Calculated properties

Task: estimate the vdW-DF2 result for Magnéli phase O29W10.
Answer: E_f -2.50 eV per atom
As measured, it has a formation enthalpy of -16200 kJ/mol for W20O58 (monoclinic).